Calculated properties

Compound & Symmetry & Case & Functional & Remark & Total magnetic moment per cell [Bohr magnetons] \\
\hline
ordered PbS0.75Se0.25 & R-3m & neutral Se vacancy, 32-atom cell & DFT-LDA & doubtful & 0.005 \\